Simulation summary

According to DFT (PBEsol), Ti5Cr (P-1, no. 2) (remark: without LO-TO splitting) has a top zone-centre optical mode of 264 cm⁻¹.

According to DFT (r2SCAN), Ti2Ni (I4/mmm, no. 139) (+1.2% equibiaxial strain in (001)) (remark: without LO-TO splitting) has a top zone-centre optical mode of 326 cm⁻¹.

According to hybrid DFT (HSE06), Al5N2P3 (R3m, no. 160) (under uniaxial strain of -0.8% in the [11-20] direction) has a mean atomic volume of 16 Å3/atom.

At the DFT (PBEsol) level, Mg3Ga2O6 (R3m) (-2.4% biaxial strain in the (0001) plane) (remark: without LO-TO splitting) shows a top zone-centre optical mode of 711 cm⁻¹.